First-principles data

When MoNiAg₂Al₆ in Amm2, no. 38 (external pressure of 9 GPa) is calculated with EAM (force field), the mean atomic volume is 15.1 A^3/atom.